DFT results

r²SCAN+rVV10 run on Ru(0001), with a quarter layer of O in hcp hollows (2×2), removal of one surface atom as Ru(g), lateral cell area of 1.01 nm² (remark: not checked against measurements; an upper bound) finished: removal energy of the most easily removed site found, with surface species providing any ligands = 7.67 eV
DFT-r2SCAN run on tetragonal zirconium(IV) oxide, interstitial palladium (Pd_i) finished: nearest-neighbour Pd–O distance, charge state 0 = 2.22 Å
RPBE//rev-vdW-DF2 run on an adlayer of CH on Al/Co-terminated CoAl(110), 0.91 nm² cell (remark: not checked against measurements) finished: E_form per adsorbate (mean, 1.1 nm⁻², reference states CH4(g), H2(g)) = 1.24 eV, E_form per adsorbate (mean, 4.4 nm⁻², reference states CH4(g), H2(g)) = 1.24 eV, E_form per adsorbate (mean, 9.9 nm⁻², reference states CH4(g), H2(g)) = 1.80 eV
PBEsol ΔSCF on r²SCAN+rVV10 geometries run on clean (110) surface of molybdenum, Zr atom (bonded to 4 N) of intact adsorbed Zr(NMe2)4, at a coverage of 0.89/nm² (remark: its lab check passed, but had no case like this; its calibration, in a metal, may not carry over; less sure for a transition metal in a compound) finished: Zr 3d5/2 binding energy (referenced to the Fermi level, calibrated to one measured line) = 179.64 eV
DFT-r2SCAN run on monoclinic HfO2 (space group P21/c), Bi on Hf's site, charge +1 finished: Bader charge on a single O atom at 3.6 Å from the defect centre = -1.29 e, Bader charge on a single Hf atom at 3.6 Å from the defect centre = 2.65 e, Bader charge on a single O atom at 4.4 Å from the defect centre = -1.34 e
ωB97M-V//ωB97X-D3(BJ) run on gas-phase dissociative electron attachment e⁻ + nBuSH → CH2CH2SH⁻ (as loosely held pieces) + C2H5, parent molecule: 1-butanethiol (remark: not checked against measurements) finished: thermodynamic threshold energy at 0 K = 1.64 eV
DFT-r2SCAN run on β-gallium sesquioxide, carbon-vacancy pair (C_O–V_O), net charge +2, at one O lattice position having 4 Ga atoms 1.87 to 2.08 Å away and another having 3 Ga atoms 1.84 to 1.94 Å away (remark: such values missed their lab check) finished: initial-state O 1s BE shift vs. pristine bulk (one atom, 3.5 Å from defect center) = 1.00 eV, initial-state O 1s BE shift vs. pristine bulk (one atom, 4.0 Å from defect center) = 0.79 eV, initial-state O 1s BE shift vs. pristine bulk (one atom, 4.1 Å from defect center) = 1.71 eV
rev-vdW-DF2 run on transfer of one H atom from adsorbed cyclo[C(CH2CH3)CH2CH2CH2CH2] to the surface, giving cyclo[C(CH2CH3)CH2CH2CH2CH]*, on the aluminum-terminated (100) facet of RuAl (remark: this method missed its lab check) finished: Ea from the adsorbed reactant = 1.09 eV
transition-state theory on PBE0-D3(BJ) on r²SCAN+rVV10 geometries run on SiO2 (amorphous), one CO2 molecule (remark: not checked against measurements; a learned potential made the glass; uncertain by an order of magnitude or more; a real film may be far more permeable) finished: log₁₀[P/(mol m⁻¹ s⁻¹ Pa⁻¹)] for the dilute gas at 200 °C, 5-cell median = -24.4, log₁₀[P/(mol m⁻¹ s⁻¹ Pa⁻¹)] for the dilute gas at 400 °C, 5-cell median = -21.8, log₁₀[P/(mol m⁻¹ s⁻¹ Pa⁻¹)] for the dilute gas at 900 °C, 5-cell median = -19.1
rev-vdW-DF2 on r²SCAN+rVV10 geometries run on one Ni atom on a substrate-free 1T-HfSe2 single layer with an isolated Se vacancy in the upper atomic plane of Se (remark: the same calculation in r2SCAN+rVV10 missed its lab check) finished: adsorption energy at the most stable site, relative to the isolated atom (positive = bound) = 4.71 eV, ETS (through-sheet penetration, free atom = 0) = -3.51 eV, most favorable site energy, adatom on the perfect sheet as reference = -0.45 eV, ΔETS for passing through the sheet (ref. adatom on pristine sheet) = 0.75 eV
DFT-PBEsol run on pristine (0001) facet of alpha-Al2O3, band of the symmetric Si-C stretch of CH3 bonded to Si (mixed with the motion of the slab's own bonds; one mode per cell) at the reacting site after the step SiMe3(NMe2) → SiMe3* + NMe2*, lateral cell size 1.4 nm² (remark: the product may have lower forms) finished: average length of the stretching bonds = 1.865 Å
r²SCAN-D4/SMD//B3LYP-D4 run on aq. H2O2 oxidation of SiH2(OH)-SnH3 (Si-Sn bond, SiGeSn cluster model), multistep oxidation in 1 M etchant with 3 extra explicit solvent waters (remark: this method missed its lab check; the change with temperature is unreliable; a lower path may exist) finished: log10 of the pseudo-first-order Eyring rate constant per bond in s⁻¹ at 80 °C and 1 mol/L etchant = 4.0